DFT results

YPt<sub>2</sub>Ge<sub>2</sub> (space group P4/nmm, No. 129) by GGA-PBEsol → lattice constant a 4.219 Å, lattice constant c 10.19 Å
copper indium telluride (space group Pmn2<sub>1</sub>, No. 31) by r2SCAN meta-GGA → lattice constant a 4.424 Å, lattice constant b 8.872 Å, lattice constant c 6.210 Å
ordered YSe<sub>0.75</sub>S<sub>0.25</sub> (space group Pm-3m, No. 221) by r2SCAN meta-GGA → lattice constant a 5.705 Å
Cu3SbS4 (space group Pmn21) by r2SCAN meta-GGA → lattice constant a 7.550 Å, lattice constant b 6.543 Å, lattice constant c 6.267 Å
Nb<sub>2</sub>CuAl<sub>3</sub> (space group P6<sub>3</sub>/mmc, No. 194), palladium-for-copper substitution (Pd<sub>Cu</sub>), 8.33% Pd by r2SCAN meta-GGA → lattice constant a 5.133 Å, lattice constant c 7.963 Å, mean distance from the doped site to its 6 nearest neighbours 2.513 Å, change in volume per atom 0.339 %
Mg3Cd2HgTe6 (space group Cm) by r2SCAN meta-GGA → lattice constant a 17.05 Å, lattice constant b 4.611 Å, lattice constant c 10.96 Å
Ca<sub>2</sub>Ga<sub>2</sub>O<sub>5</sub> (space group Ima2, No. 46), selenium-for-oxygen substitution (Se<sub>O</sub>) (6-fold site), 1 in 20 by HSE06 hybrid DFT (remark: doubtful: two programs disagree under PBEsol) → lattice constant a 14.45 Å, lattice constant b 6.105 Å, mean distance from the doped site to its 2 nearest neighbours 2.516 Å, change in volume per atom 10.22 %
Ti<sub>2</sub>RuFe<sub>2</sub>IrZn<sub>2</sub> (space group P-4m2, No. 115) by GGA-PBEsol → lattice constant a 4.192 Å, lattice constant c 5.928 Å, density 10.06 g/cm³, mean distance to the nearest neighbour 2.559 Å, mean distance from Zn to its 8 nearest neighbours 2.567 Å
InGaN2 (space group R3m), O substituting for N (next to 1 Ga and 3 In), 1 in 14 by r2SCAN meta-GGA → lattice constant a 3.363 Å, lattice constant c 16.67 Å, mean distance from the doped site to its 4 nearest neighbours 2.126 Å, change in volume per atom 0.701 %
Zr4Zn2In5 (space group P2/m) by r2SCAN meta-GGA → lattice constant a 7.502 Å, lattice constant b 3.213 Å, lattice constant c 9.552 Å, density 7.742 g/cm³, mean distance to the nearest neighbour 2.809 Å, β of the conventional cell 94.79 °
Co<sub>21</sub>Ga<sub>2</sub>B<sub>6</sub> (space group Fm-3m, No. 225) by GGA-PBEsol → lattice constant a 10.32 Å
Ge<sub>2</sub>As<sub>2</sub>Te<sub>5</sub> (space group P-3m1, No. 164) by r²SCAN+rVV10 → lattice constant a 4.113 Å, lattice constant c 16.88 Å; vs lab value: a = 4.084, c = 17.01 Å (trigonal)
Hf<sub>2</sub>Pt<sub>2</sub>S<sub>3</sub>Se<sub>5</sub> (space group P3m1, No. 156), scandium-for-hafnium substitution (Sc<sub>Hf</sub>) (site 2 of 2), 1 in 8 by r²SCAN+D3(BJ) → lattice constant a 3.684 Å, lattice constant c 22.49 Å, mean distance from the doped site to its 6 nearest neighbours 2.618 Å, change in volume per atom -1.865 %
AuCuSeS<sub>3</sub> (space group P2<sub>1</sub>/m, No. 11) by r2SCAN meta-GGA → lattice constant a 4.627 Å, lattice constant b 6.935 Å, lattice constant c 7.744 Å, β of the conventional cell 96.62 °
magnesium acetylide (space group P4<sub>2</sub>/mnm, No. 136), tellurium-for-magnesium substitution (Te<sub>Mg</sub>), 1 in 8 by HSE06 hybrid DFT → lattice constant a 4.010 Å, lattice constant c 4.950 Å, mean distance from the doped site to its 2 nearest neighbours 2.290 Å, change in volume per atom 4.443 %
Sc<sub>3</sub>SnCN (space group P-3m1, No. 164), oxygen-for-nitrogen substitution (O<sub>N</sub>), 1 in 6 by r2SCAN meta-GGA → lattice constant a 3.298 Å, lattice constant c 20.17 Å, mean distance from the doped site to its 6 nearest neighbours 2.294 Å, change in volume per atom -0.291 %